Calculated properties

* Sr3Sc(BO3)3 (R-3): r2SCAN meta-GGA lattice thermal conductivity in its best direction at 300 K by the Boltzmann equation in r2SCAN 2.33 W/(m K)
* YIr₂P (I4₁/amd): r2SCAN meta-GGA density 12.14 g/cm³, energy above competing phases -9 meV/atom, cohesive energy 6.54 eV/atom, states at Fermi level 0.43 per eV per atom